Calculated properties

Q: What does GGA-PBEsol give for In2Se (space group P63/mmc)?
A: The density of states N(E) averaged over approximately E$_F$ ± 0.2 eV is 0.345 states/eV per atom.

Q: What does r2SCAN meta-GGA give for VCu2Ge (space group I4/mmm) (+2% uniaxial strain along [110])?
A: The unit-cell parameter a is 3.623 angstrom, the unit-cell parameter c is 7.944 angstrom, the ρ$_{calc}$ is 7.984 g/cm³, the mean nearest-neighbour distance is 2.538 angstrom, the min. Ge–1NN distance is 2.538 angstrom and the distance from germanium to the furthest atom in its first coordination sphere is 2.688 angstrom.

Q: What does HSE06 hybrid DFT give for NaBi2TaO6 (space group R3) (R3 order with 100% unlike pairs)?
A: The unit-cell parameter a is 5.820 angstrom, the unit-cell parameter c is 14.83 angstrom, the ρ$_{calc}$ is 8.219 g/cm³ and the mean nearest-neighbour distance is 2.087 angstrom.

Task: estimate the HSE06 hybrid DFT result for AgAuGa$_2$Te$_8$ (space group P$\bar{1}$, No. 2) (remark: doubtful: it relaxed to a cell whose proportions differ from the given one's by over 8%).
Answer: calculated bandgap 0.34 eV

Task: estimate the r2SCAN meta-GGA result for NbW (space group Cmmm, No. 65) (remark: doubtful).
Answer: ΔE vs. Fd$\bar{3}$m order 15.50 meV per atom

Task: estimate the HSE06 hybrid DFT result for Cr$_4$Zn$_2$CO (space group P$\bar{3}$m1, No. 164) (remark: not the ground state; doubtful).
Answer: calculated bandgap 0.00 eV

Task: estimate the r2SCAN meta-GGA result for SiC2N4 (space group Pn-3m) (+3.6% biaxial strain in the (111) plane, other dimensions held).
Answer: calculated minimum direct band gap 4.656 eV

Q: What does HISS give for C$_6$Cl$_2$N$_2$S$_4$ (space group P2$_1$/c, No. 14) (at 6 gigapascals)?
A: The calculated bandgap is 0.95 eV.

Task: estimate the MACE-MPA-0 (machine-learned potential) result for Sc$_3$TiN$_4$ (space group P2/c, No. 13).
Answer: lowest Γ-point phonon frequency excluding acoustic modes (imaginary reported as negative) 150.8 cm⁻¹

Q: What does MACE-MPA-0 (machine-learned potential) give for Au$_4$Cu$_3$Zn (space group I4/mmm, No. 139)?
A: The average volume per atom is 15.3 Å3/atom.

Q: What does GGA-PBEsol give for Ba$_3$As$_2$S$_8$ (space group P$\bar{3}$m1, No. 164) (+1.5% equibiaxial strain in (0001))?
A: The 50th-percentile optical transition energy is 5.633 eV, the energy difference ΔE with respect to the unstrained lattice is 2.640 meV per atom and the avg. in-plane stress (+ = tension) is 1.126 GPa.

Task: estimate the GGA-PBEsol result for Cs$_2$Cu$_2$ZrTe$_4$ (space group C222, No. 21) (-2.25% equibiaxial strain in (001)).
Answer: average volume per atom 31.1 Å3/atom

Q: What does rev-vdW-DF2 give for TiSe$_2$ (space group P6$_3$mc, No. 186)?
A: The density of states N(E) averaged over approximately E$_F$ ± 0.2 eV is 0.347 states/eV per atom, the isotropic shear modulus μ (Hill approximation) is 20.14 GPa, the Young's modulus E in the Hill approximation is 50.95 GPa, the energy relative to the 1T phase is 9.59 meV per atom and the ν$_{VRH}$ is 0.265.

Q: What does PET-OMAD-S (machine-learned potential) give for Cs$_2$Sr$_2$PAs (space group P4mm, No. 99) (-2.25% biaxial strain parallel to (001), zero out-of-plane strain)?
A: The energy difference ΔE with respect to the unstrained lattice is 5.541 meV per atom and the avg. in-plane stress (+ = tension) is -1.071 GPa.

Task: estimate the HSE06 hybrid DFT result for Pd$_4$Ag$_3$Sn$_2$ (space group C2/m, No. 12).
Answer: average volume per atom 16.9 Å3/atom

Q: What does TASK give for Pd3Ta2S8 (space group P-3m1) (remark: doubtful)?
A: The hole eff. mass (directional harmonic avg.) is 1.770 m_e.

Task: estimate the r2SCAN meta-GGA result for VFe$_3$ (space group Pm$\bar{3}$n, No. 223) (remark: doubtful).
Answer: elastic constant C$_{44}$ 50.37 GPa, maximum atom-resolved spin moment 2.650 μB, ν$_{VRH}$ 0.280, longitudinal sound speed in the polycrystalline material 5.901 km s⁻¹, polycrystalline transverse sound velocity 3.264 km s⁻¹ and Debye temperature from elastic constants 469.3 K

Task: estimate the r²SCANh result for ZnTe (space group P6$_4$22, No. 181) (-1% equibiaxial strain in (10$\bar{1}$0)).
Answer: calculated bandgap 1.42 eV
Experiment gives unstrained ZnTe (F-43m) a band gap of 2.26 eV (298 K).

Q: What does WC give for TiRuNi$_3$Al$_3$ (space group Amm2, No. 38)?
A: The calculated bandgap is 0.00 eV.

Q: What does GGA-PBEsol give for V$_2$WNb$_2$ (space group R$\bar{3}$m, No. 166) (at the lattice parameters of V$_2$WMn$_2$)?
A: The density of states N(E) averaged over approximately E$_F$ ± 0.2 eV is 0.918 states/eV per atom, the isotropic shear modulus μ (Hill approximation) is 80.62 GPa, the Young's modulus E in the Hill approximation is 228.0 GPa, the elastic constant C$_{11}$ is 540.2 GPa, the elastic constant C$_{12}$ is 383.8 GPa and the elastic constant C$_{13}$ is 395.6 GPa.

Q: What does HSE06 hybrid DFT give for Cs$_2$TlCl$_3$ (space group Immm, No. 71)?
A: The ρ$_{calc}$ is 3.952 g/cm³, the mean nearest-neighbour distance is 3.365 angstrom, the unit-cell parameter a is 4.835 angstrom, the cell length b is 6.885 angstrom, the unit-cell parameter c is 14.55 angstrom and the Cl-site bond length averaged over the 6 nearest neighbours is 3.433 angstrom.

Task: estimate the r²SCAN-L result for YPd$_2$Al (space group P6$_3$/mmc, No. 194).
Answer: average volume per atom 18.8 Å3/atom

Q: What does GGA-PBEsol give for Ta$_4$Ti$_3$ (space group P6/mmm, No. 191) (remark: doubtful: the cell is unstable against strain in DFT)?
A: The elastic constant C$_{44}$ is 17.51 GPa, the ν$_{VRH}$ is 0.424, the longitudinal sound speed in the polycrystalline material is 4.010 km s⁻¹, the polycrystalline transverse sound velocity is 1.454 km s⁻¹ and the Debye temperature from elastic constants is 191.5 K.

Q: What does AM05 give for Ta4Ni (space group I4/m)?
A: The calculated bandgap is 0.00 eV.

Q: What does r2SCAN meta-GGA give for MgLa$_2$HfO$_6$ (space group R$\bar{3}$, No. 148) (at the lattice parameters of MgLa$_2$GeO$_6$)?
A: The hole eff. mass (directional harmonic avg.) is 1.074 m_e.

Task: estimate the GGA-PBEsol result for Ni$_2$Cu (space group P$\bar{3}$m1, No. 164).
Answer: total magnetic moment per atom 0.29 μ_B/atom

Q: What does rVV10 give for C$_4$H$_3$N$_3$ (space group Pc, No. 7)?
A: The calculated bandgap is 4.12 eV.

Task: estimate the DFT-LDA result for SnIBr2 (space group C2/m).
Answer: hole eff. mass (directional harmonic avg.) 2.367 m_e

Task: estimate the DFT-LDA result for Mg$_5$Ni$_3$O$_8$ (space group R$\bar{3}$m, No. 166) (120° magnetic order).
Answer: calculated bandgap 0.59 eV

Q: What does DFT-LDA give for C$_4$H$_5$NO$_3$ (space group P2$_1$2$_1$2$_1$, No. 19) (at 4 gigapascals) (remark: doubtful)?
A: The hole eff. mass (directional harmonic avg.) is 5.105 m_e.

Task: estimate the HLE16 result for LiNbO3-type MgTiO$_3$ (space group R3c, No. 161) (-2% equibiaxial strain in (0001)).
Answer: hole eff. mass (directional harmonic avg.) 2.143 m_e

Task: estimate the vdW-DF-C09 result for Li$_2$SrAsP (space group I4mm, No. 107).
Answer: heat of formation -0.93 eV/atom